First-principles data

[r2SCAN ΔSCF on r2SCAN+rVV10 geometries] clean (110)-oriented NiAl surface, surface Ni atom (bonded to 6 Al and 4 Ni, and to Si of the adsorbate; 0.1 Å below the adsorbate-free surface's top heavy atom) beside reacted SiBr4 (split into Br3Si (on Al and Ni) and Br (on Al and Ni)), adsorbed at an areal density of 1.08/nm² (remark: its lab check passed, but had no case like this; other products may be lower): binding energy of the Ni 2p3/2 photoemission line (zero at the Fermi level, calibrated using one measured line) = 853.52 eV, XPS chemical shift of Ni 2p3/2 from the substrate component = 0.65 eV, ΔBE_initial(Ni 2p3/2) vs. substrate peak = 0.63 eV, relaxation contribution to the Ni 2p3/2 chemical shift with respect to the substrate peak = 0.02 eV